{"formula": "V2WGe2Si4", "sg": "C222", "xc": "PET-MAD-S 1.6 (machine-learned potential)", "VRH shear modulus G [GPa]": 144.4, "polycrystalline Young's modulus (Hill) [GPa]": 340.0, "Poisson's ratio (Hill)": 0.177, "longitudinal sound speed in the polycrystalline material [km/s]": 6.996, "shear sound speed (polycrystalline) [km/s]": 4.383, "Debye temperature ΘD from the average sound velocity [K]": 606.1}
{"formula": "tetragonal Ag1 Ni1 Pt1 Zn1", "sg": "I-4m2", "xc": "PET-OMat-S (machine-learned potential)", "VRH shear modulus G [GPa]": 33.66, "polycrystalline Young's modulus (Hill) [GPa]": 93.67, "c11 [GPa]": 158.0, "c12 [GPa]": 130.2, "c13 [GPa]": 137.2, "c33 [GPa]": 179.0}
{"formula": "rhombohedral Ba1 Na4 Sb2", "sg": "R-3m", "xc": "PET-MAD-S 1.6 (machine-learned potential)", "VRH shear modulus G [GPa]": 17.93, "polycrystalline Young's modulus (Hill) [GPa]": 42.87, "c11 [GPa]": 55.28, "c12 [GPa]": 13.43, "c13 [GPa]": 9.48, "c33 [GPa]": 39.39}
{"formula": "cubic N1 Ti1 Zr3", "sg": "Pm-3m", "xc": "SevenNet-l3i5 (machine-learned potential)", "VRH shear modulus G [GPa]": 35.34, "polycrystalline Young's modulus (Hill) [GPa]": 97.29, "c11 [GPa]": 204.6, "c12 [GPa]": 94.47, "c44 [GPa]": 26.07, "Poisson's ratio (Hill)": 0.376}
{"formula": "tetragonal La1 N2 W1", "sg": "P4/mmm", "xc": "PET-OMat-S (machine-learned potential)", "VRH shear modulus G [GPa]": 119.9, "polycrystalline Young's modulus (Hill) [GPa]": 290.9, "c11 [GPa]": 535.6, "c12 [GPa]": 105.5, "c13 [GPa]": 89.17, "c33 [GPa]": 153.0}
{"formula": "trigonal Cu2 Ge1 Se3", "sg": "P31m", "xc": "PET-MAD-S 1.6 (machine-learned potential)", "VRH shear modulus G [GPa]": 19.50, "polycrystalline Young's modulus (Hill) [GPa]": 52.84, "energy relative to the Imm2 phase [meV/atom]": 73.72, "Poisson's ratio (Hill)": 0.355, "longitudinal sound speed in the polycrystalline material [km/s]": 3.955, "shear sound speed (polycrystalline) [km/s]": 1.876, "lab value": "Cu2 Ge1 Se3 (Imm2): transverse speed of sound 2.41 km/s (298 K, ultrasonic); Cu2 Ge1 Se3 (high-temperature cubic, F-43m): longitudinal speed of sound 4.02 km/s (polycrystal, ultrasonic)"}
{"formula": "AgInSTe", "sg": "Cc", "xc": "DFT (PBEsol)", "VRH shear modulus G [GPa]": 15.25, "polycrystalline Young's modulus (Hill) [GPa]": 41.64, "Poisson's ratio (Hill)": 0.365, "longitudinal sound speed in the polycrystalline material [km/s]": 3.564, "shear sound speed (polycrystalline) [km/s]": 1.641}
{"formula": "orthorhombic Br1 Ca1 Cl1 Cs2 I2", "sg": "Immm", "xc": "DFT (PBEsol)", "VRH shear modulus G [GPa]": 6.62, "polycrystalline Young's modulus (Hill) [GPa]": 17.36, "ω_max(Γ) of the simulation cell [1/cm]": 253.4, "mixing enthalpy with respect to I4/mmm Cs2CaCl2I2 and I4/mmm Cs2CaBr2I2 [meV/atom]": 0.856, "Poisson's ratio (Hill)": 0.312, "longitudinal sound speed in the polycrystalline material [km/s]": 2.493}
{"formula": "V4GaSn", "sg": "P4/mmm", "xc": "SevenNet-l3i5 (machine-learned potential)", "VRH shear modulus G [GPa]": 50.34, "polycrystalline Young's modulus (Hill) [GPa]": 137.2, "c11 [GPa]": 221.2, "c12 [GPa]": 154.7, "c13 [GPa]": 123.5, "c33 [GPa]": 253.8}
{"formula": "monoclinic Li1 O6 Ru1 Y2", "sg": "P21/c", "xc": "SevenNet-l3i5 (machine-learned potential)", "remark": "not the ground state", "VRH shear modulus G [GPa]": 51.56, "polycrystalline Young's modulus (Hill) [GPa]": 134.8, "Poisson's ratio (Hill)": 0.307, "longitudinal sound speed in the polycrystalline material [km/s]": 5.840, "shear sound speed (polycrystalline) [km/s]": 3.082, "Debye temperature ΘD from the average sound velocity [K]": 452.1}
{"formula": "cubic Na8 O3 Se1", "sg": "Pm-3m", "xc": "DFT (PBEsol)", "VRH shear modulus G [GPa]": 20.68, "polycrystalline Young's modulus (Hill) [GPa]": 52.55, "ω_max(Γ) of the simulation cell [1/cm]": 325.1, "Poisson's ratio (Hill)": 0.270, "longitudinal sound speed in the polycrystalline material [km/s]": 5.087, "shear sound speed (polycrystalline) [km/s]": 2.854}
{"formula": "trigonal Au2 Ca1 P2 Sr1", "sg": "P-3m1", "xc": "DFT (PBEsol)", "VRH shear modulus G [GPa]": 42.53, "polycrystalline Young's modulus (Hill) [GPa]": 107.5, "c11 [GPa]": 180.5, "c12 [GPa]": 75.61, "c13 [GPa]": 33.74, "c33 [GPa]": 92.08}
{"formula": "cubic Co1 In1 Pd1 Sc1", "sg": "F-43m", "xc": "PET-OMat-S (machine-learned potential)", "VRH shear modulus G [GPa]": 41.27, "polycrystalline Young's modulus (Hill) [GPa]": 110.8, "c11 [GPa]": 143.0, "c12 [GPa]": 104.6, "c44 [GPa]": 68.49, "Poisson's ratio (Hill)": 0.343}
{"formula": "rhombohedral Ba3 La4 O9", "sg": "R-3", "xc": "DFT (PBEsol)", "VRH shear modulus G [GPa]": 30.36, "polycrystalline Young's modulus (Hill) [GPa]": 82.37, "c11 [GPa]": 143.3, "c12 [GPa]": 78.29, "c13 [GPa]": 64.41}
{"formula": "rhombohedral Pb3 S4 Se1 Sn2", "sg": "R3m", "xc": "PET-OMAD-S (machine-learned potential)", "VRH shear modulus G [GPa]": 24.88, "polycrystalline Young's modulus (Hill) [GPa]": 64.47, "c11 [GPa]": 85.17, "c12 [GPa]": 27.78, "c13 [GPa]": 44.63, "c33 [GPa]": 68.81}
{"formula": "MgSnCl6", "sg": "R-3", "xc": "MACE-MPA-0 (machine-learned potential)", "VRH shear modulus G [GPa]": 14.49, "polycrystalline Young's modulus (Hill) [GPa]": 32.14, "c11 [GPa]": 25.85, "c12 [GPa]": -2.76, "c13 [GPa]": 11.35, "c33 [GPa]": 51.36}
{"formula": "SrGe4O9", "sg": "C2", "xc": "DFT (PBEsol)", "VRH shear modulus G [GPa]": 49.47, "polycrystalline Young's modulus (Hill) [GPa]": 130.6, "Poisson's ratio (Hill)": 0.320, "longitudinal sound speed in the polycrystalline material [km/s]": 6.146, "shear sound speed (polycrystalline) [km/s]": 3.164}
{"formula": "BaMg6In2", "sg": "P4/mmm", "xc": "PET-OMat-S (machine-learned potential)", "VRH shear modulus G [GPa]": 18.67, "polycrystalline Young's modulus (Hill) [GPa]": 46.91, "c11 [GPa]": 56.00, "c12 [GPa]": 19.60, "c13 [GPa]": 24.49, "c33 [GPa]": 41.37}
{"formula": "rhombohedral B1 Br2 Mg1 O3 Rb1 Zn1", "sg": "R3", "xc": "SevenNet-l3i5 (machine-learned potential)", "VRH shear modulus G [GPa]": 10.55, "polycrystalline Young's modulus (Hill) [GPa]": 27.40, "c11 [GPa]": 71.46, "c12 [GPa]": 28.98, "c13 [GPa]": 12.54, "c33 [GPa]": 16.13}
{"formula": "chalcopyrite MgSnP2", "xc": "r2SCAN meta-GGA", "VRH shear modulus G [GPa]": 29.84, "polycrystalline Young's modulus (Hill) [GPa]": 77.39, "c11 [GPa]": 89.59, "c12 [GPa]": 49.19, "c13 [GPa]": 51.70, "c33 [GPa]": 86.37}
{"formula": "Ti2V2GeSi", "sg": "P4mm", "xc": "MACE-MPA-0 (machine-learned potential)", "VRH shear modulus G [GPa]": 69.79, "polycrystalline Young's modulus (Hill) [GPa]": 180.9, "c11 [GPa]": 192.6, "c12 [GPa]": 164.1, "c13 [GPa]": 76.00, "c33 [GPa]": 314.4}
{"formula": "orthorhombic Al1 B2 Ga1 P4", "sg": "Amm2", "xc": "PET-OMAD-S (machine-learned potential)", "VRH shear modulus G [GPa]": 66.14, "polycrystalline Young's modulus (Hill) [GPa]": 166.2, "Poisson's ratio (Hill)": 0.256, "estimated Vickers hardness (empirical correlation) [GPa]": 9.987, "longitudinal sound speed in the polycrystalline material [km/s]": 7.898, "shear sound speed (polycrystalline) [km/s]": 4.523}
{"formula": "hexagonal Ir1 Pd1", "sg": "P-6m2", "xc": "PET-OMAD-S (machine-learned potential)", "VRH shear modulus G [GPa]": 94.00, "polycrystalline Young's modulus (Hill) [GPa]": 254.0, "c11 [GPa]": 457.4, "c12 [GPa]": 220.4, "c13 [GPa]": 188.6, "c33 [GPa]": 452.2}
{"formula": "LiGaS2", "sg": "P-4m2", "xc": "PET-MAD-S 1.6+D3(BJ) (machine-learned potential)", "VRH shear modulus G [GPa]": 24.33, "polycrystalline Young's modulus (Hill) [GPa]": 63.08, "c11 [GPa]": 114.2, "c12 [GPa]": 13.47, "c13 [GPa]": 35.12, "c33 [GPa]": 71.83}
{"formula": "tetragonal Nb1 Pt4", "sg": "I4/m", "xc": "SevenNet-l3i5 (machine-learned potential)", "VRH shear modulus G [GPa]": 60.52, "polycrystalline Young's modulus (Hill) [GPa]": 167.9, "c11 [GPa]": 314.5, "c12 [GPa]": 208.8, "c13 [GPa]": 220.6, "c33 [GPa]": 304.9}
{"formula": "trigonal Al2 Mo1 O9 Sr3", "sg": "P-3m1", "xc": "PET-MAD-S 1.6+D3(BJ) (machine-learned potential)", "VRH shear modulus G [GPa]": 112.6, "polycrystalline Young's modulus (Hill) [GPa]": 277.7, "c11 [GPa]": 345.0, "c12 [GPa]": 98.41, "c13 [GPa]": 78.43, "c33 [GPa]": 358.4}
{"formula": "monoclinic Mg1 Pb2 Se6 Sn3", "sg": "C2/m", "xc": "DFT (PBEsol)", "VRH shear modulus G [GPa]": 27.53, "polycrystalline Young's modulus (Hill) [GPa]": 70.21, "Poisson's ratio (Hill)": 0.275, "longitudinal sound speed in the polycrystalline material [km/s]": 3.647, "shear sound speed (polycrystalline) [km/s]": 2.032}
{"formula": "tetragonal Ga1 Mn1 Nb1", "sg": "I4mm", "xc": "PET-OMat-S (machine-learned potential)", "VRH shear modulus G [GPa]": 43.61, "polycrystalline Young's modulus (Hill) [GPa]": 116.7, "c11 [GPa]": 157.2, "c12 [GPa]": 82.41, "c13 [GPa]": 111.8, "c33 [GPa]": 168.1}
{"formula": "hexagonal Ba1 Ni1", "sg": "P63/mmc", "xc": "MACE-MPA-0 (machine-learned potential)", "VRH shear modulus G [GPa]": 13.52, "polycrystalline Young's modulus (Hill) [GPa]": 35.71, "c11 [GPa]": 52.23, "c12 [GPa]": 23.98, "c13 [GPa]": 18.44, "c33 [GPa]": 75.43}
{"formula": "KNaSnF6", "sg": "P312", "xc": "DFT (PBEsol)", "VRH shear modulus G [GPa]": 10.36, "polycrystalline Young's modulus (Hill) [GPa]": 26.83, "c11 [GPa]": 44.05, "c12 [GPa]": 22.41, "c13 [GPa]": 14.18}
{"formula": "tetragonal Ca2 Ga1 Sr1", "sg": "P4mm", "xc": "PET-OMAD-S (machine-learned potential)", "VRH shear modulus G [GPa]": 12.59, "polycrystalline Young's modulus (Hill) [GPa]": 31.56, "c11 [GPa]": 38.16, "c12 [GPa]": 12.83, "c13 [GPa]": 16.69, "c33 [GPa]": 25.27}
{"formula": "YAlO2S", "sg": "P4mm", "xc": "DFT-LDA", "VRH shear modulus G [GPa]": 72.84, "polycrystalline Young's modulus (Hill) [GPa]": 184.5, "c11 [GPa]": 262.0, "c12 [GPa]": 118.1, "c13 [GPa]": 66.94}